Calculations on Pt_Si near the SiO2/Si(001) interface (3.6 Å from interface 1 on the Si side) with HSE06 (remark: one site in one model; one charge is only metastable) yield a transition level above valence band of Si (+2/+1) of -0.35 eV, a transition level above valence band of Si (+1/0) of -0.05 eV and a transition level above valence band of Si (-1/-2) of 1.27 eV. With HSE06, we obtain for interstitial oxygen near the interfaces of a Hf0.5Zr0.5O2/SiO2 bilayer dielectric on Si(001) (SiO2 on the top face of Si(001), in the amorphous SiO2 0.9 Å from interface 1, 2-fold Si-coordinated at charge +1, 2-fold at charge -2) (remark: one site in one model; one charge is only metastable; its rebonding leaves an atom further out short of a bond; the defect moves or rebonds away from this site; not converged with the cell's size; its depth differs with its charge; this method missed its lab check) a transition level above valence band of Si (-1/-2) of -1.29 eV, a transition level below conduction band of Si (-1/-2) of 2.41 eV, a transition level above valence band of amorphous SiO2 (-1/-2) of 2.61 eV, a transition level below conduction band of amorphous SiO2 (-1/-2) of 4.86 eV, a transition level above valence band of amorphous Hf0.5Zr0.5O2 (-1/-2) of 1.82 eV and a transition level below conduction band of amorphous Hf0.5Zr0.5O2 (-1/-2) of 3.49 eV. Calculations on H interstitial near the Si(111) interface with Si3N4 (depth of 3.1 Å in amorphous Si3N4 from interface 2, 2 Si neighbor(s) in charge state +1, 1 Si neighbor(s) in charge state -1) with r2SCAN (remark: one site in one model; a metastable level in HSE06; the H stays a proton, with its electrons on the stack's own atoms; not converged with the cell's size; its depth differs with its charge; the same calculation in HSE06 missed its lab check) yield a transition level above valence band of Si (0/-1) of 0.62 eV. With r2SCAN, we obtain for H interstitial near the Si(001) interface with HfSiO4 (7.9 Å from interface 2 into the Si, lower (001) Si face in contact with HfSiO4, 2×Si bonds for Q = +1, 1×Si bonds for Q = -1) (remark: one site in one model; a metastable level in HSE06; the same calculation in HSE06 missed its lab check) a transition level above valence band of Si (+1/0) of 0.53 eV and a transition level above valence band of Si (0/-1) of 0.58 eV. Calculations on P_Si near the HfO2/Si(001) interface (at a depth of 0.4 Å in Si, measured from interface 1 between its upper (001) face and HfO2) with r2SCAN (remark: one site in one model; one charge is only metastable; the same calculation in HSE06 missed its lab check) yield a transition level above valence band of Si (0/-1) of -0.07 eV. Calculations on H interstitial near the Si(001) interface with Al2O3 (7.9 Å from interface 2 into the Si, lower (001) Si face in contact with Al2O3, 2×Si bonds for Q = +1, 1×Si bonds for Q = -1) with r2SCAN (remark: one site in one model; a metastable level in HSE06; its depth differs with its charge; the same calculation in HSE06 missed its lab check) yield a transition level above valence band of Si (+1/0) of 0.57 eV. Calculations on a regular Si-Si bond with added OH near the interface of Si4O5N2 on Si(001) (1.0 Å from interface 1 on the Si side) with HISS (remark: one site in one model; one charge is only metastable; a lower structure may be missing; its rebonding leaves an atom further out short of a bond; the defect moves or rebonds away from this site; the same calculation in HSE06 missed its lab check) yield a transition level above valence band of Si (+1/0) of 1.92 eV. Calculations on interstitial hydrogen near the interfaces of a ZrO2/SiO2 bilayer dielectric on Si(001) (d = 0.4 Å into a-ZrO2 from the first SiO2/ZrO2 interface (interface 2), 1×O in the +1 state, 2×Zr in the -1 state) with TASK (remark: one site in one model; includes a wider rearrangement of the stack; its depth differs with its charge; the same calculation in HSE06 missed its lab check) yield a transition level above valence band of Si (+1/-1) of 0.11 eV. With HSE06, we obtain for P on Si's site near the interface of Si2N2O on Si(001) (3.5 Å into the Si from interface 1) (remark: one site in one model; one charge is only metastable; includes a wider rearrangement of the stack; an unsure charge correction; this method missed its lab check) a transition level above valence band of Si (+1/0) of 1.75 eV.